Relaxed structures from a DFT study of these cases:
- HfCl4 adsorbed on a full inhibitor layer of benzenethiol (bound by PhSH → C6H5S* + ½ H2; 2.0 per nm²) on bare W(110)
- HfCl4 adsorbed on a full inhibitor layer of benzenethiol (bound by PhSH → C6H5S* + ½ H2; 2.0 per nm²), less one molecule per cell, on bare W(110)
- the reaction [C6H5S]* + HfCl4 → Cl* + [C6H5S]HfCl3* at a full inhibitor layer of benzenethiol (bound by PhSH → C6H5S* + ½ H2; 2.0 per nm²), less one molecule per cell, on bare W(110)

They can include metastable forms and reference structures, such as a clean host or a free molecule. Learned potentials proposed many of the starting structures, and made any amorphous part.

A slab (C18Cl4H15HfS3W84), relaxed in r2SCAN+rVV10 with the first 42 atoms held:
125
Lattice="12.9382 0 0 -5.9863 11.47 0 0 0 27.5" pbc="T T F"
W 3.862 0.273 6
W 11.586 0.819 6
W 6.373 1.365 6
W 1.159 1.912 6
W 8.883 2.458 6
W 3.669 3.004 6
W -1.545 3.55 6
W 6.179 4.096 6
W 0.965 4.643 6
W 8.69 5.189 6
W 3.476 5.735 6
W -1.738 6.281 6
W 5.986 6.827 6
W 0.772 7.374 6
W 8.497 7.92 6
W 3.283 8.466 6
W -1.931 9.012 6
W 5.793 9.558 6
W 0.579 10.104 6
W -4.635 10.651 6
W 3.09 11.197 6
W 0 0 8.235
W 7.724 0.546 8.235
W 2.51 1.092 8.235
W 10.235 1.639 8.235
W 5.021 2.185 8.235
W -0.193 2.731 8.235
W 7.531 3.277 8.235
W 2.317 3.823 8.235
W 10.042 4.37 8.235
W 4.828 4.916 8.235
W -0.386 5.462 8.235
W 7.338 6.008 8.235
W 2.124 6.554 8.235
W -3.09 7.101 8.235
W 4.635 7.647 8.235
W -0.579 8.193 8.235
W 7.145 8.739 8.235
W 1.931 9.285 8.235
W -3.283 9.832 8.235
W 4.441 10.378 8.235
W -0.772 10.924 8.235
W 3.892 0.263 10.433
W 6.37 1.367 10.449
W 0.782 7.374 10.449
W -1.931 9.005 10.443
W 11.599 0.821 10.502
W 1.172 1.924 10.471
W 8.874 2.46 10.478
W 3.664 3.019 10.495
W -1.562 3.542 10.455
W 6.172 4.08 10.481
W 0.956 4.653 10.504
W 8.676 5.209 10.473
W 3.468 5.722 10.484
W -1.73 6.279 10.48
W 5.966 6.818 10.467
W 8.49 7.934 10.465
W 3.289 8.462 10.491
W 5.806 9.552 10.476
W 0.592 10.1 10.48
W -4.645 10.666 10.461
W 3.107 11.201 10.454
W 2.547 1.087 12.566
W 7.502 3.247 12.6
W -0.41 5.493 12.602
W 7.33 5.974 12.626
W 7.159 8.745 12.613
W 1.926 9.3 12.606
W -0.78 10.93 12.59
W 7.708 0.534 12.701
W 10.205 1.635 12.698
W 5.013 2.145 12.703
W -0.238 2.804 12.707
W 10.038 4.369 12.721
W 2.109 6.601 12.733
W -3.077 7.11 12.687
W 4.665 7.634 12.68
W -0.565 8.208 12.713
W -3.285 9.85 12.676
W 4.486 10.359 12.739
W -5.962 11.462 12.667
W 2.283 3.843 12.796
W 4.833 4.876 12.76
S 1.125 1.609 14.392
S 8.898 5.748 14.539
S 11.019 3.051 14.596
C -1.621 9.705 14.61
C 2.666 10.537 14.612
C -3.796 8.542 14.722
C 8.636 1.532 14.793
C 10.085 1.51 14.845
C 3.187 4.308 14.829
C 2.059 5.256 14.795
C 4.728 6.289 14.837
C -1.65 7.244 14.823
C 3.583 7.181 14.771
C -3.096 7.279 14.832
C -3.065 9.775 14.839
C 7.9 0.3 14.881
C 10.801 0.262 14.861
C 4.534 4.874 14.945
C 2.245 6.67 14.928
C -0.884 8.463 14.884
H 2.11 9.628 14.906
C 4.109 10.485 14.905
H -1.092 10.617 14.927
H 8.087 8.541 15.024
H 8.138 2.449 15.122
H 1.103 4.893 15.149
H 3.728 8.183 15.145
H 11.824 0.279 15.225
Cl 4.915 1.778 15.202
H -1.184 6.318 15.164
H 5.657 6.686 15.227
H 5.314 4.312 15.439
H -3.485 10.601 15.394
H 6.989 0.271 15.462
H 1.515 7.248 15.476
H -0.024 8.508 15.54
H 4.518 9.716 15.548
Hf 2.809 2.697 16.453
Cl 0.727 3.498 17.243
Cl 2.671 0.51 17.387
Cl 4.153 3.717 18.06

A slab (C18Cl4H15HfS3W84), relaxed in r2SCAN+rVV10 with the first 42 atoms held:
125
Lattice="12.9382 0 0 -5.9863 11.47 0 0 0 27.5" pbc="T T F"
W 3.862 0.273 6
W 11.586 0.819 6
W 6.373 1.365 6
W 1.159 1.912 6
W 8.883 2.458 6
W 3.669 3.004 6
W -1.545 3.55 6
W 6.179 4.096 6
W 0.965 4.643 6
W 8.69 5.189 6
W 3.476 5.735 6
W -1.738 6.281 6
W 5.986 6.827 6
W 0.772 7.374 6
W 8.497 7.92 6
W 3.283 8.466 6
W -1.931 9.012 6
W 5.793 9.558 6
W 0.579 10.104 6
W -4.635 10.651 6
W 3.09 11.197 6
W 0 0 8.235
W 7.724 0.546 8.235
W 2.51 1.092 8.235
W 10.235 1.639 8.235
W 5.021 2.185 8.235
W -0.193 2.731 8.235
W 7.531 3.277 8.235
W 2.317 3.823 8.235
W 10.042 4.37 8.235
W 4.828 4.916 8.235
W -0.386 5.462 8.235
W 7.338 6.008 8.235
W 2.124 6.554 8.235
W -3.09 7.101 8.235
W 4.635 7.647 8.235
W -0.579 8.193 8.235
W 7.145 8.739 8.235
W 1.931 9.285 8.235
W -3.283 9.832 8.235
W 4.441 10.378 8.235
W -0.772 10.924 8.235
W 0.772 7.376 10.445
W 3.865 0.256 10.469
W 11.586 0.811 10.486
W 6.359 1.365 10.461
W 1.174 1.92 10.476
W 8.874 2.457 10.488
W 3.681 3.009 10.477
W -1.557 3.53 10.479
W 6.197 4.092 10.47
W 0.952 4.65 10.485
W 8.693 5.205 10.475
W 3.481 5.726 10.469
W -1.726 6.274 10.488
W 5.971 6.821 10.465
W 8.496 7.932 10.473
W 3.278 8.459 10.492
W -1.933 9.01 10.462
W 5.798 9.545 10.458
W 0.575 10.098 10.493
W -4.648 10.665 10.462
W 3.088 11.195 10.465
W 5.002 2.173 12.617
W 7.524 3.252 12.61
W -0.38 5.474 12.591
W 7.353 5.972 12.644
W 4.671 7.636 12.628
W 7.141 8.722 12.61
W 1.924 9.268 12.635
W -0.798 10.96 12.637
W 6.935 11.449 12.603
W 7.67 0.535 12.725
W 2.473 1.074 12.658
W 10.216 1.61 12.704
W -0.205 2.726 12.75
W 2.298 3.849 12.691
W 4.882 4.913 12.725
W 2.12 6.577 12.722
W -3.058 7.102 12.691
W -0.561 8.205 12.727
W -3.315 9.879 12.715
W 4.458 10.317 12.73
W 10.046 4.358 12.755
S 1.562 2.377 14.563
S 11.059 2.978 14.598
S 8.924 5.771 14.562
C 3.946 6.348 14.574
C -1.612 9.73 14.614
C 2.694 10.479 14.63
C 3.945 3.865 14.714
C 10.851 0.17 14.824
C 10.141 1.428 14.847
C 8.699 1.47 14.813
C 2.499 3.911 14.833
H 5.769 5.091 14.79
C 1.796 5.169 14.818
C -3.09 7.316 14.841
H 4.495 7.273 14.846
C -3.795 8.58 14.773
C 7.938 0.253 14.897
C 2.505 6.426 14.873
C -1.648 7.278 14.851
C -0.871 8.488 14.902
H 2.142 9.564 14.915
C -3.054 9.809 14.89
C 4.135 10.405 14.912
H -1.068 10.654 14.895
H 4.411 2.919 15.021
C 4.671 5.11 14.997
H 11.894 0.183 15.148
H 8.23 2.398 15.138
H 8.096 8.568 15.09
H 0.763 5.14 15.16
H -1.193 6.346 15.181
H 7.05 0.236 15.517
H 0.003 8.523 15.541
H 4.539 9.592 15.502
H -3.458 10.638 15.454
H 2.147 7.192 15.551
Cl 6.489 3.217 16.828
Cl 6.251 7.333 16.79
Hf 5.383 5.223 17.402
Cl 3.121 5.116 17.926
Cl 6.219 5.281 19.583

A slab (C18Cl4H15HfS3W84), relaxed in r2SCAN+rVV10 with the first 42 atoms held:
125
Lattice="12.9382 0 0 -5.9863 11.47 0 0 0 27.5" pbc="T T F"
W 3.862 0.273 6
W 11.586 0.819 6
W 6.373 1.365 6
W 1.159 1.912 6
W 8.883 2.458 6
W 3.669 3.004 6
W -1.545 3.55 6
W 6.179 4.096 6
W 0.965 4.643 6
W 8.69 5.189 6
W 3.476 5.735 6
W -1.738 6.281 6
W 5.986 6.827 6
W 0.772 7.374 6
W 8.497 7.92 6
W 3.283 8.466 6
W -1.931 9.012 6
W 5.793 9.558 6
W 0.579 10.104 6
W -4.635 10.651 6
W 3.09 11.197 6
W 0 0 8.235
W 7.724 0.546 8.235
W 2.51 1.092 8.235
W 10.235 1.639 8.235
W 5.021 2.185 8.235
W -0.193 2.731 8.235
W 7.531 3.277 8.235
W 2.317 3.823 8.235
W 10.042 4.37 8.235
W 4.828 4.916 8.235
W -0.386 5.462 8.235
W 7.338 6.008 8.235
W 2.124 6.554 8.235
W -3.09 7.101 8.235
W 4.635 7.647 8.235
W -0.579 8.193 8.235
W 7.145 8.739 8.235
W 1.931 9.285 8.235
W -3.283 9.832 8.235
W 4.441 10.378 8.235
W -0.772 10.924 8.235
W 0.768 7.366 10.447
W 3.871 0.25 10.462
W 11.581 0.824 10.511
W 6.369 1.363 10.457
W 1.172 1.908 10.459
W 8.889 2.455 10.511
W 3.69 3.007 10.463
W -1.56 3.525 10.509
W 6.2 4.09 10.457
W 0.957 4.645 10.49
W 8.681 5.199 10.458
W 3.47 5.733 10.458
W -1.731 6.274 10.489
W 5.962 6.824 10.461
W 8.49 7.939 10.463
W 3.275 8.453 10.485
W -1.93 9.006 10.458
W 5.792 9.554 10.458
W 0.571 10.092 10.485
W -4.65 10.666 10.457
W 3.094 11.204 10.475
W 12.898 0.009 12.623
W 2.479 1.075 12.621
W 5.025 2.161 12.597
W 7.558 3.246 12.623
W -0.361 5.504 12.635
W 7.337 5.973 12.62
W 4.673 7.628 12.638
W 7.122 8.731 12.597
W 1.895 9.225 12.613
W -0.807 10.949 12.638
W 7.692 0.526 12.707
W -0.174 2.705 12.74
W 2.351 3.833 12.656
W 10.01 4.373 12.738
W 4.895 4.906 12.703
W 2.127 6.554 12.741
W -3.096 7.134 12.656
W -0.581 8.195 12.74
W -3.323 9.886 12.704
W 4.438 10.339 12.707
W 10.205 1.589 13.03
S -1.241 4.049 14.398
S 1.626 2.358 14.53
S 8.87 5.808 14.529
C 4.071 6.293 14.63
C -1.713 9.797 14.631
C 2.573 10.345 14.569
C 4.024 3.825 14.723
C -3.879 8.612 14.723
C 10.721 0.025 14.84
C 8.581 1.323 14.842
C 2.574 3.885 14.812
C -3.155 7.355 14.812
H 2.011 9.417 14.816
C 7.813 0.103 14.858
C 4.786 5.037 14.885
C 1.904 5.152 14.921
C 2.631 6.382 14.924
H 4.655 7.186 14.92
C -1.721 7.348 14.921
C -0.967 8.562 14.924
C -3.158 9.849 14.886
C 4.007 10.251 14.858
H -1.192 10.728 14.92
H 4.49 2.877 15.025
H 8.002 8.585 15.023
C 10.053 1.338 15.063
H 8.072 2.219 15.197
H 5.764 11.459 15.195
H 0.887 5.15 15.286
H -1.253 6.445 15.286
H 5.72 5.028 15.431
H -3.598 10.672 15.431
H 6.921 0.049 15.47
H 2.27 7.191 15.548
H -0.083 8.616 15.548
H 4.371 9.435 15.47
Cl -0.221 1.484 17.006
Cl 8.952 3.772 17.01
Hf 10.415 1.936 17.382
Cl 9.245 0.016 17.993
Cl 10.922 2.762 19.532

A slab (C18H15S3W84), relaxed in r2SCAN+rVV10 with the first 42 atoms held:
120
Lattice="12.9382 0 0 -5.9863 11.47 0 0 0 22.5" pbc="T T F"
W 3.862 0.273 6
W 11.586 0.819 6
W 6.373 1.365 6
W 1.159 1.912 6
W 8.883 2.458 6
W 3.669 3.004 6
W -1.545 3.55 6
W 6.179 4.096 6
W 0.965 4.643 6
W 8.69 5.189 6
W 3.476 5.735 6
W -1.738 6.281 6
W 5.986 6.827 6
W 0.772 7.374 6
W 8.497 7.92 6
W 3.283 8.466 6
W -1.931 9.012 6
W 5.793 9.558 6
W 0.579 10.104 6
W -4.635 10.651 6
W 3.09 11.197 6
W 0 0 8.235
W 7.724 0.546 8.235
W 2.51 1.092 8.235
W 10.235 1.639 8.235
W 5.021 2.185 8.235
W -0.193 2.731 8.235
W 7.531 3.277 8.235
W 2.317 3.823 8.235
W 10.042 4.37 8.235
W 4.828 4.916 8.235
W -0.386 5.462 8.235
W 7.338 6.008 8.235
W 2.124 6.554 8.235
W -3.09 7.101 8.235
W 4.635 7.647 8.235
W -0.579 8.193 8.235
W 7.145 8.739 8.235
W 1.931 9.285 8.235
W -3.283 9.832 8.235
W 4.441 10.378 8.235
W -0.772 10.924 8.235
W 0.773 7.375 10.448
W 3.864 0.256 10.468
W 11.586 0.813 10.488
W 6.36 1.363 10.459
W 1.173 1.921 10.476
W 8.878 2.455 10.488
W 3.68 3.008 10.474
W -1.557 3.531 10.48
W 6.2 4.091 10.462
W 0.954 4.65 10.488
W 8.692 5.206 10.476
W 3.474 5.731 10.461
W -1.726 6.275 10.488
W 5.97 6.821 10.468
W 8.496 7.931 10.474
W 3.278 8.459 10.493
W -1.934 9.009 10.461
W 5.798 9.546 10.459
W 0.575 10.097 10.493
W -4.649 10.666 10.462
W 3.089 11.195 10.466
W 5.008 2.171 12.61
W 7.522 3.254 12.601
W -0.378 5.476 12.592
W 4.677 7.637 12.636
W 7.139 8.721 12.61
W 1.922 9.268 12.634
W -0.799 10.956 12.636
W 6.936 11.451 12.602
W 7.668 0.534 12.729
W 2.475 1.078 12.658
W 10.218 1.611 12.71
W 2.306 3.851 12.692
W 4.887 4.91 12.715
W 7.342 5.97 12.658
W 2.126 6.575 12.727
W -3.061 7.104 12.693
W -0.562 8.205 12.727
W -3.316 9.881 12.714
W 4.457 10.321 12.729
W -0.202 2.732 12.754
W 10.047 4.361 12.754
S 1.571 2.385 14.565
S 11.054 2.988 14.602
S 8.92 5.772 14.565
C 3.981 6.344 14.615
C -1.62 9.738 14.614
C 2.668 10.494 14.62
C 10.826 0.184 14.82
C 8.675 1.487 14.82
C 2.517 3.919 14.845
C 3.964 3.876 14.764
C 1.82 5.181 14.849
C -3.095 7.32 14.845
C -1.654 7.285 14.849
C -3.801 8.584 14.764
C 7.915 0.267 14.902
C 10.119 1.445 14.856
C 4.715 5.1 14.89
C 2.536 6.429 14.899
H 4.551 7.252 14.893
C -0.878 8.496 14.9
H 2.114 9.579 14.904
C -3.063 9.815 14.889
C 4.111 10.416 14.903
H -1.077 10.663 14.892
H 11.871 0.197 15.14
H 8.202 2.418 15.141
H 4.44 2.937 15.07
H 8.084 8.572 15.071
H 0.782 5.156 15.176
H -1.197 6.352 15.175
H 5.643 5.12 15.445
H -3.472 10.646 15.446
H 7.02 0.24 15.51
H 2.165 7.221 15.539
H -0.003 8.532 15.539
H 4.504 9.61 15.509

A slab (C18Cl4H15HfS3W84), relaxed in r2SCAN+rVV10 with the first 42 atoms held:
125
Lattice="12.9382 0 0 -5.9863 11.47 0 0 0 27.5" pbc="T T F"
W 3.862 0.273 6
W 11.586 0.819 6
W 6.373 1.365 6
W 1.159 1.912 6
W 8.883 2.458 6
W 3.669 3.004 6
W -1.545 3.55 6
W 6.179 4.096 6
W 0.965 4.643 6
W 8.69 5.189 6
W 3.476 5.735 6
W -1.738 6.281 6
W 5.986 6.827 6
W 0.772 7.374 6
W 8.497 7.92 6
W 3.283 8.466 6
W -1.931 9.012 6
W 5.793 9.558 6
W 0.579 10.104 6
W -4.635 10.651 6
W 3.09 11.197 6
W 0 0 8.235
W 7.724 0.546 8.235
W 2.51 1.092 8.235
W 10.235 1.639 8.235
W 5.021 2.185 8.235
W -0.193 2.731 8.235
W 7.531 3.277 8.235
W 2.317 3.823 8.235
W 10.042 4.37 8.235
W 4.828 4.916 8.235
W -0.386 5.462 8.235
W 7.338 6.008 8.235
W 2.124 6.554 8.235
W -3.09 7.101 8.235
W 4.635 7.647 8.235
W -0.579 8.193 8.235
W 7.145 8.739 8.235
W 1.931 9.285 8.235
W -3.283 9.832 8.235
W 4.441 10.378 8.235
W -0.772 10.924 8.235
W 3.893 0.263 10.434
W 6.37 1.367 10.449
W 0.782 7.375 10.448
W -1.931 9.005 10.443
W 11.599 0.82 10.501
W 1.173 1.924 10.47
W 8.874 2.46 10.478
W 3.664 3.018 10.496
W -1.562 3.543 10.454
W 6.172 4.079 10.483
W 0.956 4.654 10.503
W 8.676 5.21 10.473
W 3.468 5.722 10.484
W -1.73 6.279 10.48
W 5.966 6.817 10.468
W 8.49 7.934 10.465
W 3.29 8.462 10.491
W 5.806 9.551 10.476
W 0.592 10.1 10.48
W -4.645 10.666 10.461
W 3.106 11.2 10.453
W 2.548 1.087 12.566
W 7.503 3.248 12.6
W -0.41 5.493 12.602
W 7.33 5.974 12.627
W 7.159 8.744 12.612
W 1.927 9.301 12.606
W -0.78 10.93 12.591
W 7.707 0.534 12.699
W 10.207 1.635 12.695
W 5.013 2.145 12.707
W -0.237 2.803 12.705
W 10.037 4.369 12.721
W 2.108 6.603 12.733
W -3.077 7.11 12.688
W 4.665 7.634 12.68
W -0.565 8.209 12.713
W -3.286 9.85 12.677
W 4.485 10.359 12.74
W -5.962 11.461 12.665
W 2.283 3.844 12.794
W 4.832 4.875 12.764
S 1.121 1.602 14.387
S 8.899 5.75 14.541
S 11.024 3.051 14.592
C -1.618 9.707 14.61
C 2.666 10.541 14.613
C -3.794 8.545 14.725
C 8.645 1.533 14.783
C 10.092 1.509 14.842
C 3.184 4.31 14.826
C 2.058 5.258 14.792
C 4.727 6.289 14.841
C -1.649 7.246 14.822
C 3.584 7.182 14.773
C -3.094 7.281 14.833
C -3.063 9.778 14.841
C 7.903 0.306 14.879
C 10.805 0.259 14.86
C 4.531 4.874 14.949
C 2.245 6.672 14.927
C -0.883 8.465 14.884
H 2.109 9.633 14.908
C 4.11 10.485 14.905
H -1.088 10.619 14.926
H 8.089 8.545 15.028
H 8.154 2.457 15.1
H 1.1 4.897 15.145
H 3.729 8.183 15.147
H 11.828 0.274 15.222
Cl 4.899 1.786 15.215
H -1.183 6.319 15.163
H 5.656 6.684 15.232
H 5.307 4.311 15.45
H -3.481 10.604 15.397
H 6.995 0.283 15.465
H 1.517 7.247 15.481
H -0.021 8.508 15.539
H 4.518 9.715 15.547
Hf 2.771 2.707 16.447
Cl 0.661 3.475 17.206
Cl 2.674 0.526 17.401
Cl 4.031 3.794 18.076

A slab (C12Cl4H10HfS2W84), relaxed in r2SCAN+rVV10 with the first 42 atoms held:
113
Lattice="12.9382 0 0 -5.9863 11.47 0 0 0 25" pbc="T T F"
W 3.862 0.273 6
W 11.586 0.819 6
W 6.373 1.365 6
W 1.159 1.912 6
W 8.883 2.458 6
W 3.669 3.004 6
W -1.545 3.55 6
W 6.179 4.096 6
W 0.965 4.643 6
W 8.69 5.189 6
W 3.476 5.735 6
W -1.738 6.281 6
W 5.986 6.827 6
W 0.772 7.374 6
W 8.497 7.92 6
W 3.283 8.466 6
W -1.931 9.012 6
W 5.793 9.558 6
W 0.579 10.104 6
W -4.635 10.651 6
W 3.09 11.197 6
W 0 0 8.235
W 7.724 0.546 8.235
W 2.51 1.092 8.235
W 10.235 1.639 8.235
W 5.021 2.185 8.235
W -0.193 2.731 8.235
W 7.531 3.277 8.235
W 2.317 3.823 8.235
W 10.042 4.37 8.235
W 4.828 4.916 8.235
W -0.386 5.462 8.235
W 7.338 6.008 8.235
W 2.124 6.554 8.235
W -3.09 7.101 8.235
W 4.635 7.647 8.235
W -0.579 8.193 8.235
W 7.145 8.739 8.235
W 1.931 9.285 8.235
W -3.283 9.832 8.235
W 4.441 10.378 8.235
W -0.772 10.924 8.235
W 3.853 0.251 10.464
W 11.582 0.814 10.484
W 6.361 1.357 10.469
W 1.154 1.912 10.494
W 8.875 2.446 10.481
W 3.68 3 10.475
W -1.556 3.535 10.455
W 6.191 4.09 10.455
W 0.957 4.658 10.479
W 8.696 5.194 10.49
W 3.473 5.728 10.46
W -1.72 6.281 10.477
W 5.972 6.809 10.461
W 0.776 7.379 10.452
W 8.491 7.93 10.477
W 3.274 8.458 10.492
W -1.929 9.008 10.459
W 5.799 9.546 10.46
W 0.583 10.097 10.5
W -4.644 10.661 10.459
W 3.085 11.2 10.472
W 4.989 2.172 12.588
W 7.512 3.269 12.6
W -0.389 5.462 12.594
W 4.651 7.61 12.636
W 7.132 8.699 12.578
W -0.813 10.938 12.633
W 7.671 0.545 12.727
W 2.467 1.061 12.672
W 10.217 1.64 12.71
W -0.233 2.714 12.67
W 2.307 3.832 12.685
W 10.04 4.342 12.667
W 4.856 4.903 12.722
W 7.33 5.969 12.672
W 2.12 6.57 12.716
W -3.067 7.106 12.687
W -0.55 8.201 12.711
W 1.971 9.314 12.694
W -3.301 9.844 12.718
W 4.469 10.325 12.659
W 6.935 11.465 12.653
S 1.459 2.393 14.525
S 8.993 5.693 14.528
C 3.887 6.353 14.61
C -1.574 9.686 14.614
C 2.418 3.92 14.841
C 3.866 3.882 14.783
C 1.729 5.186 14.827
C -3.027 7.246 14.845
C -1.584 7.23 14.829
C -3.739 8.506 14.807
C 4.619 5.106 14.892
C 2.443 6.43 14.891
H 4.434 7.269 14.913
C -0.824 8.448 14.893
C -3.017 9.745 14.899
Cl 5.889 10.47 14.872
H -1.032 10.603 14.913
Hf 3.299 11.19 15.039
H 4.342 2.949 15.097
H 0.684 5.156 15.135
H -1.119 6.296 15.142
H 8.155 8.484 15.122
Cl 7.198 1.007 15.257
Cl 10.418 1.902 15.257
H 5.53 5.131 15.475
H 2.065 7.248 15.491
H 0.078 8.497 15.493
H -3.427 10.569 15.468
Cl 2.784 9.493 16.628

A slab (C12Cl4H10HfS2W84), relaxed in r2SCAN+rVV10 with the first 42 atoms held:
113
Lattice="12.9382 0 0 -5.9863 11.47 0 0 0 25" pbc="T T F"
W 3.862 0.273 6
W 11.586 0.819 6
W 6.373 1.365 6
W 1.159 1.912 6
W 8.883 2.458 6
W 3.669 3.004 6
W -1.545 3.55 6
W 6.179 4.096 6
W 0.965 4.643 6
W 8.69 5.189 6
W 3.476 5.735 6
W -1.738 6.281 6
W 5.986 6.827 6
W 0.772 7.374 6
W 8.497 7.92 6
W 3.283 8.466 6
W -1.931 9.012 6
W 5.793 9.558 6
W 0.579 10.104 6
W -4.635 10.651 6
W 3.09 11.197 6
W 0 0 8.235
W 7.724 0.546 8.235
W 2.51 1.092 8.235
W 10.235 1.639 8.235
W 5.021 2.185 8.235
W -0.193 2.731 8.235
W 7.531 3.277 8.235
W 2.317 3.823 8.235
W 10.042 4.37 8.235
W 4.828 4.916 8.235
W -0.386 5.462 8.235
W 7.338 6.008 8.235
W 2.124 6.554 8.235
W -3.09 7.101 8.235
W 4.635 7.647 8.235
W -0.579 8.193 8.235
W 7.145 8.739 8.235
W 1.931 9.285 8.235
W -3.283 9.832 8.235
W 4.441 10.378 8.235
W -0.772 10.924 8.235
W 0.778 7.371 10.444
W 3.858 0.254 10.467
W 11.588 0.809 10.485
W 6.367 1.362 10.472
W 1.151 1.906 10.512
W 8.872 2.467 10.461
W 3.679 3.001 10.478
W -1.551 3.535 10.456
W 6.189 4.098 10.46
W 0.957 4.646 10.48
W 8.692 5.2 10.482
W 3.473 5.729 10.457
W -1.718 6.278 10.477
W 5.971 6.818 10.471
W 8.489 7.931 10.468
W 3.279 8.459 10.484
W -1.934 9.007 10.454
W 5.799 9.563 10.484
W 0.574 10.091 10.481
W -4.641 10.662 10.473
W 3.087 11.2 10.474
W 10.19 1.674 12.644
W 5 2.174 12.619
W 7.534 3.261 12.609
W -0.383 5.448 12.597
W 4.669 7.64 12.629
W 7.139 8.697 12.61
W 1.929 9.297 12.616
W -0.764 10.951 12.642
W 7.659 0.496 12.651
W 2.497 1.073 12.67
W -0.263 2.693 12.743
W 2.302 3.845 12.683
W 10.075 4.378 12.665
W 4.866 4.906 12.716
W 7.349 5.964 12.675
W 2.122 6.571 12.704
W -3.07 7.112 12.681
W -0.554 8.193 12.711
W -3.29 9.846 12.692
W 4.415 10.363 12.711
W 6.937 11.416 12.748
S 1.511 2.435 14.548
S 9.014 5.696 14.539
C 3.951 6.367 14.611
C -1.491 9.65 14.587
Cl 8.495 1.735 14.675
C 3.913 3.901 14.783
C 2.464 3.954 14.835
C 1.776 5.222 14.831
C -2.996 7.244 14.839
C -1.552 7.202 14.828
C -3.684 8.517 14.777
C 4.671 5.119 14.894
C 2.505 6.459 14.883
H 4.519 7.274 14.896
C -0.774 8.405 14.894
C -2.934 9.746 14.858
H -0.928 10.565 14.87
Hf 11.164 0.913 15.084
H 4.38 2.964 15.103
H -1.108 6.257 15.137
H 8.21 8.518 15.101
H 0.739 5.196 15.16
Cl 3.978 10.236 15.291
Cl -5.755 11.09 15.339
H 5.6 5.135 15.448
H 2.135 7.276 15.492
H 0.143 8.431 15.469
H -3.299 10.561 15.467
Cl 11.247 2.555 16.785

A slab (C12H10S2W84), relaxed in r2SCAN+rVV10 with the first 42 atoms held:
108
Lattice="12.9382 0 0 -5.9863 11.47 0 0 0 22.5" pbc="T T F"
W 3.862 0.273 6
W 11.586 0.819 6
W 6.373 1.365 6
W 1.159 1.912 6
W 8.883 2.458 6
W 3.669 3.004 6
W -1.545 3.55 6
W 6.179 4.096 6
W 0.965 4.643 6
W 8.69 5.189 6
W 3.476 5.735 6
W -1.738 6.281 6
W 5.986 6.827 6
W 0.772 7.374 6
W 8.497 7.92 6
W 3.283 8.466 6
W -1.931 9.012 6
W 5.793 9.558 6
W 0.579 10.104 6
W -4.635 10.651 6
W 3.09 11.197 6
W 0 0 8.235
W 7.724 0.546 8.235
W 2.51 1.092 8.235
W 10.235 1.639 8.235
W 5.021 2.185 8.235
W -0.193 2.731 8.235
W 7.531 3.277 8.235
W 2.317 3.823 8.235
W 10.042 4.37 8.235
W 4.828 4.916 8.235
W -0.386 5.462 8.235
W 7.338 6.008 8.235
W 2.124 6.554 8.235
W -3.09 7.101 8.235
W 4.635 7.647 8.235
W -0.579 8.193 8.235
W 7.145 8.739 8.235
W 1.931 9.285 8.235
W -3.283 9.832 8.235
W 4.441 10.378 8.235
W -0.772 10.924 8.235
W 0.773 7.375 10.445
W 3.859 0.253 10.474
W 11.582 0.819 10.483
W 6.364 1.361 10.469
W 1.162 1.921 10.49
W 8.885 2.454 10.483
W 3.679 3.003 10.472
W -1.553 3.536 10.459
W 6.192 4.091 10.458
W 0.955 4.654 10.479
W 8.696 5.196 10.49
W 3.474 5.729 10.46
W -1.723 6.277 10.479
W 5.97 6.815 10.474
W 8.491 7.928 10.472
W 3.274 8.454 10.492
W -1.935 9.007 10.46
W 5.793 9.548 10.469
W 0.573 10.092 10.492
W -4.645 10.659 10.458
W 3.086 11.191 10.474
W 7.718 0.525 12.646
W 5.017 2.17 12.615
W 7.525 3.228 12.617
W -0.391 5.453 12.591
W 7.134 8.729 12.615
W 1.942 9.303 12.644
W 4.425 10.362 12.646
W 6.911 11.442 12.617
W 2.474 1.065 12.665
W 10.223 1.619 12.658
W -0.252 2.706 12.694
W 2.307 3.836 12.682
W 10.047 4.306 12.694
W 4.863 4.909 12.72
W 7.331 5.964 12.665
W 2.12 6.574 12.713
W -3.074 7.097 12.682
W 4.66 7.662 12.652
W -0.559 8.198 12.713
W -3.305 9.859 12.72
W -0.77 10.953 12.651
S 1.463 2.393 14.525
S 8.976 5.681 14.525
C 3.905 6.35 14.612
C -1.583 9.676 14.612
C 2.422 3.925 14.837
C 3.871 3.881 14.768
C 1.736 5.192 14.826
C -3.048 7.24 14.837
C -1.607 7.218 14.826
C -3.757 8.504 14.768
C 4.631 5.101 14.888
C 2.459 6.434 14.887
H 4.463 7.261 14.906
C -0.841 8.434 14.888
C -3.027 9.742 14.887
H -1.034 10.593 14.906
H 4.344 2.944 15.079
H 0.693 5.168 15.137
H -1.146 6.282 15.137
H 8.132 8.49 15.079
H 5.543 5.116 15.468
H 2.079 7.247 15.493
H 0.057 8.472 15.493
H -3.435 10.558 15.469
